Calculated properties

| Crystal | Symmetry | Functional | Result | experiment |
|---|---|---|---|---|
| iron palladium germanide FePd3Ge4 | #6 | DFT-PBEsol | ΔHf -0.4 eV atom⁻¹ | - |
| ruthenium niobium oxide RuNb2O6 | #18 | DFT (r2SCAN) | net magnetization 0.0 μ_B/atom | - |
| NiAsO4 | #14 | r2SCAN+U | elastic shear modulus 96 GPa; tensile modulus 245 GPa | - |
| S | #148 | hybrid DFT (HSE06) | computed energy gap 2.7 eV | S (orthorhombic, Fddd): band gap 2.6 eV |
| α-MnS | #225 | DFT (r2SCAN) | net magnetization 0.0 μ_B/atom | - |
| YBeO2F | #62 | DFT (r2SCAN) | net magnetization 0.0 μ_B/atom | - |
| Rb8Sr6Lu6SnTe7O42 | R-3 | r2SCAN, at 300 K with vibrations | V(300 K) from r2SCAN with phonon contributions 13.95 Å³ per atom | - |
| barium cobalt oxide Ba2Co2O5 | #4 | r2SCANh | ΔHf -2.1 eV atom⁻¹ | - |